Calculated properties

Formula & Space group & Case & Theory & Remark & Result \\
\hline
pre-reactive complex for the protonolysis reaction W(OH)F5 + H2O → W(OH)2F4 + HF in the gas phase & - & S = 0 & PW6B95-D3(BJ)//ωB97X-D3(BJ) & not checked against measurements & enthalpy at 298 K relative to the separated reactants -42.7 kJ/mol \\
Sr-doped tetragonal (P42/nmc) HfO2 with Sr on 6.25% of cation sites and compensating vacancies on 3.12% of O sites & - & coherent with the (111) plane of the polar phase at 0% biaxial strain, in its own most stable orientation, one SQS supercell (Hf30Sr2O62) & r²SCAN+rVV10 & this method missed its lab check; the tetragonal cell is distorted, and is tetragonal only on average & energy relative to the polar Pca21 film -14.9 meV per formula unit \\
amorphous gallium-zinc oxide (2:1 Ga:Zn) & - & Zn atom (bonded to 4 O; 3.48 Å from the defect) at an O vacancy holding one H (charge -1; as H on metal; the missing O was bonded to 3 Ga; nearest metals Ga at 1.2 Å, Ga at 1.8 Å, Ga at 2.8 Å, Ga at 2.9 Å and Zn at 3.5 Å) & LAK on r²SCAN geometries & such values missed their lab check; a learned potential made the glass; metals trap two of the electrons & quadrupole coupling C_Q of ⁶⁷Zn 24.3 MHz \\
Mo(110)/monoclinic HfO2(010)/Mo(110) with an excess of 5.6 O atoms nm⁻² & - & Hf atom (bonded to 7 O at 1.97 to 2.34 Å; bonded to the added O; 2.8 Å into the monoclinic HfO2(010) from the electrode's outer plane) at interstitial O (3.8 Å into the monoclinic HfO2(010) from the electrode's outer plane) in a stack & r²SCAN ΔSCF & atoms' shifts narrowly missed their lab check; one small model of the interface; includes a wider rearrangement of the stack; atoms move off their sites; a final state screened by an electron from the metal, up to 1 eV under the poorly screened one; the oxide's binding energies are probably too high & difference of the Hf 4f binding energy from that of gaseous HfF4 (the solid's counted from the Fermi level, and the gas's from the vacuum level) -8.72 eV \\
Be atom inserted into amorphous Ti42Si8N50 & - & inserted into the largest voids, then relaxed, average over sites & PBEsol on r²SCAN geometries & not checked against measurements; a learned potential made the glass & solution energy (against bulk Be) -0.72 eV \\
Mg_5 cluster on α-cristobalite SiO2(101) with 4.9 single silanols per nm² & - & lowest in energy among the flat-lying isomers & r²SCAN+rVV10 & may include a change of the surface itself & shortest Mg-Mg distance within the cluster 3.02 Å; shortest distance to a surface O atom 2.14 Å; net Bader charge on the cluster 0.55 e; net Hirshfeld spin moment on the cluster 0.1 μB; adhesion energy against the free cluster frozen in this shape (positive if bound) 1.36 eV \\
α-Al2O3 & R-3c & Ga on Al's site next to interstitial H, net spin 0 μB at charge +1 and 1 μB at charge 0, in a metastable form at charge +1 & DFT-r2SCAN & one charge is never the lowest (negative U); the carrier changes its orbital on the way; one vibration describes it poorly; from an extrapolated curve; such barriers missed their lab check, and real ones can be far lower & classical capture barrier from the configuration-coordinate curves (electron capture at charge +1) 0.39 eV; Marcus capture barrier (electron capture at charge +1) 0.21 eV \\
hexagonal La2O3 & - & complex of silicon incorporated on the lanthanum sublattice and zirconium incorporated on the lanthanum sublattice, charge state +2 & DFT-r2SCAN & such values missed their lab check & initial-state O 1s binding-energy shift from the perfect crystal (one atom 5.0 Å from the defect's centre) 0.02 eV; initial-state O 1s binding-energy shift from the perfect crystal (one atom 5.3 Å from the defect's centre) -0.22 eV \\
reaction MoO2Br2* → MoOBr2* + O* on Si-terminated Mo3Si(110) precovered with 3.7 N(CH3)2 per nm² & - & 1.35 nm² surface supercell & optB88-vdW//rev-vdW-DF2 & the same calculation in rev-vdW-DF2 missed its lab check on clean surfaces' barriers; the layer rearranges into a higher form than its reference, and a lower one may exist; the search may have missed a lower arrangement of the layer & activation barrier from the adsorbed reactant 0.54 eV; energy of the transition state relative to the gas-phase reactant -2.08 eV; energy of the transition state less that on the clean surface, both relative to the gas 0.50 eV \\
amorphous In-Ga-Zn oxide (In:Ga:Zn = 3:2:1) & - & O atom (bonded to 3 In and 1 Zn; 2.95 Å from the defect) at an O vacancy (charge +2; the missing O was bonded to 1 In and 2 Ga; nearest metals Ga at 1.7 Å, In at 2.4 Å, Ga at 2.9 Å, Ga at 3.0 Å and In at 3.4 Å) & DFT-r2SCAN & such values missed their lab check; a learned potential made the glass; includes a lasting rearrangement of the glass & quadrupole coupling C_Q of ¹⁷O -1.91 MHz; field-gradient asymmetry η 0.87 \\
wurtzite AlN & P63mc & Cl on N's site, net spin 0 μB at charge +2 and 1 μB at charge +1 & HISS + one-dimensional multiphonon theory with HSE06 coupling & from an extrapolated curve; near or past the s-wave limit, so it only shows fast capture; such values missed their lab check badly, and real capture can be far faster & direct multiphonon capture cross-section at 300 K (electron capture at charge +2) 3.7e-12 cm² \\
solid Pr(C13H23)3 (C13H23 has SMILES C=C(C=C([CH2-])C(C)(C)C)C(C)(C)C) & - & molecular solid, P-1, 2 f.u. per primitive cell & rev-vdW-DF2 & this method missed its lab check on differences between like compounds; this functional's sublimation energies depend on the pseudopotentials & static sublimation energy (no vibrations) 173.3 kJ/mol; sublimation enthalpy at 298 K (estimated as the static energy minus 2RT) 168.3 kJ/mol; energy to separate the crystal into unrelaxed molecules 178.1 kJ/mol; energy change of a free molecule on relaxing from its shape in the crystal -4.8 kJ/mol \\